{"formula": "amorphous In-Zn-O with In:Zn = 1:5", "case": "Zn atom (bonded to 4 O at 1.89 to 2.04 Å), no defects, quench #4", "xc": "LAK on r2SCAN geometries", "remark": "such values missed their lab check; a learned potential made the glass; the sign means little, as η is near 1", "⁶⁷Zn quadrupolar coupling constant C_Q [MHz]": 26.4}
{"formula": "amorphous In-Zn-O with In:Zn = 1:3", "case": "Zn atom (bonded to 4 O and 1 H; to 4 O without the defect; 1.78 Å from the defect) at an O vacancy holding one H (charge +1; as H on metal; the missing O was bonded to 1 In and 3 Zn; nearest metals Zn at 1.8 Å, Zn at 2.0 Å, In at 2.4 Å, Zn at 2.5 Å and Zn at 3.0 Å)", "xc": "HSE06 on r2SCAN geometries", "remark": "such values missed their lab check; a learned potential made the glass", "⁶⁷Zn quadrupolar coupling constant C_Q [MHz]": -10.8}
{"formula": "amorphous In-Zn-O with In:Zn = 5:1", "case": "Zn atom (bonded to 4 O; 3.11 Å from the defect) at an O vacancy holding one H (charge +1; as H on metal; the missing O was bonded to 3 In; nearest metals In at 2.0 Å, In at 2.0 Å, In at 2.2 Å, Zn at 3.3 Å and In at 3.6 Å)", "xc": "HSE06 on r2SCAN geometries", "remark": "such values missed their lab check; a learned potential made the glass", "⁶⁷Zn quadrupolar coupling constant C_Q [MHz]": 13.4}
{"formula": "amorphous Ga-Zn-O with Ga:Zn = 2:1", "case": "Zn atom (bonded to 4 O; 3.02 Å from the defect) at an O vacancy holding two H (charge 0; as two H on metals; the missing O was bonded to 2 Ga and 2 Zn; nearest metals Zn at 1.7 Å, Ga at 2.0 Å, Ga at 2.2 Å, Zn at 2.4 Å and Zn at 3.5 Å)", "xc": "r2SCAN", "remark": "such values missed their lab check; a learned potential made the glass", "⁶⁷Zn quadrupolar coupling constant C_Q [MHz]": 31.6, "quadrupolar asymmetry parameter ηQ": 0.61}
{"formula": "amorphous InGaZnO_x (In/Ga/Zn molar ratio 1/3/6)", "case": "Zn atom (bonded to 4 O; 3.59 Å from the defect) at an O vacancy holding one H (charge -1; as H on metal; the missing O was bonded to 1 Ga and 2 Zn; nearest metals Ga at 1.8 Å, Zn at 1.9 Å, Zn at 2.5 Å, Ga at 2.9 Å and Zn at 3.4 Å)", "xc": "r2SCAN", "remark": "such values missed their lab check; a learned potential made the glass; it may ionize in a larger cell; metals trap two of the electrons, and in HSE06 such forms are almost never as stable as charge +1", "⁶⁷Zn quadrupolar coupling constant C_Q [MHz]": -17.3, "quadrupolar asymmetry parameter ηQ": 0.72}
{"formula": "amorphous InGaZnO_x (In/Ga/Zn molar ratio 1/2/1)", "case": "Zn atom (bonded to 4 O; 3.44 Å from the defect) at interstitial H (charge +1; as a hydroxyl; nearest metals Ga at 2.4 Å, Zn at 2.6 Å, Ga at 2.7 Å, Ga at 3.3 Å and In at 3.4 Å)", "xc": "r2SCAN", "remark": "such values missed their lab check; a learned potential made the glass", "⁶⁷Zn quadrupolar coupling constant C_Q [MHz]": 44.0, "quadrupolar asymmetry parameter ηQ": 0.52}
{"formula": "amorphous Ga-Zn oxide (Ga:Zn = 1:5)", "case": "Zn atom (bonded to 4 O at 1.93 to 2.00 Å), defect-free, quenched sample 7", "xc": "r2SCAN with semicore states", "remark": "such values missed their lab check; a learned potential made the glass", "⁶⁷Zn quadrupolar coupling constant C_Q [MHz]": 22.0}
{"formula": "amorphous In-Zn-O with In:Zn = 1:2", "case": "Zn atom (bonded to 4 O; 3.89 Å from the defect) at an O vacancy holding one H (charge -1; as H on metal; the missing O was bonded to 4 Zn; nearest metals Zn at 1.7 Å, Zn at 1.8 Å, Zn at 2.3 Å, Zn at 3.2 Å and Zn at 3.4 Å)", "xc": "r2SCAN", "remark": "such values missed their lab check; a learned potential made the glass; it may ionize in a larger cell; metals trap two of the electrons, and in HSE06 such forms are almost never as stable as charge +1; includes a lasting rearrangement of the glass", "⁶⁷Zn quadrupolar coupling constant C_Q [MHz]": 10.8, "quadrupolar asymmetry parameter ηQ": 0.20}
{"formula": "amorphous InGaZnO_x (In/Ga/Zn molar ratio 2/1/3)", "case": "Zn atom (bonded to 4 O; 3.78 Å from the defect) at an O vacancy holding two H (charge 0; as two H on metals; the missing O was bonded to 3 In and 1 Zn; nearest metals In at 2.0 Å, Zn at 2.3 Å, In at 2.5 Å, In at 2.5 Å and Zn at 2.6 Å)", "xc": "HSE06 on r2SCAN geometries", "remark": "such values missed their lab check; a learned potential made the glass", "⁶⁷Zn quadrupolar coupling constant C_Q [MHz]": -17.7}
{"formula": "amorphous In-Ga-Zn oxide (In:Ga:Zn = 5:1:6)", "case": "Zn atom (neighbours O at 1.97, 1.98 and 1.98 Å; H at 1.59 Å; nearest metal Zn at 2.84 Å; 1.59 Å from the defect) at an O vacancy with one H 2.5 Å away (charge -1; as H on metal; the missing O was bonded to 2 In and 2 Zn; the metals nearest to the vacant site are In at 1.6 Å, In at 1.9 Å, In at 2.5 Å, Zn at 2.5 Å and Zn at 2.8 Å)", "xc": "HSE06 on r2SCAN geometries", "remark": "such values missed their lab check; a learned potential made the glass; it may ionize in a larger cell; metals trap two of the electrons, and in HSE06 such forms are almost never as stable as charge +1; includes a lasting rearrangement of the glass", "⁶⁷Zn quadrupolar coupling constant C_Q [MHz]": 12.5, "quadrupolar asymmetry parameter ηQ": 0.07}
{"formula": "amorphous Ga-Zn-O with Ga:Zn = 1:2", "case": "Zn atom (bonded to 4 O; 3.34 Å from the defect) at an O vacancy (charge +2; the missing O was bonded to 4 Zn; nearest metals Zn at 2.2 Å, Zn at 2.6 Å, Zn at 2.8 Å, Ga at 3.1 Å and Zn at 3.3 Å)", "xc": "HSE06 on r2SCAN geometries", "remark": "such values missed their lab check; a learned potential made the glass; includes a lasting rearrangement of the glass", "⁶⁷Zn quadrupolar coupling constant C_Q [MHz]": 18.3}
{"formula": "amorphous InGaZnO_x (In/Ga/Zn molar ratio 1/1/2)", "case": "Zn atom (bonded to 4 O; 3.72 Å from the defect) at interstitial H (charge +1; as a hydroxyl; nearest metals Ga at 2.4 Å, Zn at 2.5 Å, Ga at 2.7 Å, Zn at 2.8 Å and In at 2.9 Å)", "xc": "HSE06 on r2SCAN geometries", "remark": "such values missed their lab check; a learned potential made the glass", "⁶⁷Zn quadrupolar coupling constant C_Q [MHz]": 22.6}
{"formula": "amorphous InGaZnO_x (In/Ga/Zn molar ratio 2/1/2)", "case": "Zn atom (bonded to 3 O; to 4 O without the defect; 2.01 Å from the defect) at an O vacancy (charge 0; the missing O was bonded to 2 In and 1 Zn; nearest metals In at 1.7 Å, In at 1.9 Å, Zn at 2.0 Å, Zn at 2.9 Å and Ga at 3.6 Å)", "xc": "HSE06 on r2SCAN geometries", "remark": "such values missed their lab check; a learned potential made the glass", "⁶⁷Zn quadrupolar coupling constant C_Q [MHz]": 24.6}
{"formula": "amorphous InGaZnO_x (In/Ga/Zn molar ratio 3/2/1)", "case": "Zn atom (bonded to 4 O at 1.89 to 1.95 Å), no defects, quench #8", "xc": "r2SCAN with semicore states", "remark": "such values missed their lab check; a learned potential made the glass", "⁶⁷Zn quadrupolar coupling constant C_Q [MHz]": 16.7}
{"formula": "amorphous InGaZnO_x (In/Ga/Zn molar ratio 3/1/2)", "case": "Zn atom (neighbours O at 1.94, 2.04 and 2.06 Å; H at 1.62 Å; nearest metal In at 3.02 Å; 1.62 Å from the defect) at an O vacancy holding one H (charge -1; as H on metal; the missing O was bonded to 1 In, 1 Ga and 2 Zn; nearest metals Ga at 2.0 Å, Zn at 2.1 Å, Zn at 2.1 Å, In at 2.5 Å and Ga at 3.3 Å)", "xc": "HSE06 on r2SCAN geometries", "remark": "such values missed their lab check; a learned potential made the glass; it may ionize in a larger cell; metals trap two of the electrons, and in HSE06 such forms are almost never as stable as charge +1", "⁶⁷Zn quadrupolar coupling constant C_Q [MHz]": 25.9, "quadrupolar asymmetry parameter ηQ": 0.63}
{"formula": "amorphous In-Zn-O with In:Zn = 2:1", "case": "Zn atom (bonded to 5 O; to 4 O without the defect; 1.53 Å from the defect) at an O vacancy (charge +2; the missing O was bonded to 2 In and 1 Zn; nearest metals Zn at 1.5 Å, In at 2.1 Å, Zn at 2.7 Å, In at 2.9 Å and Zn at 3.1 Å)", "xc": "LAK on r2SCAN geometries", "remark": "such values missed their lab check; a learned potential made the glass", "⁶⁷Zn quadrupolar coupling constant C_Q [MHz]": 23.4}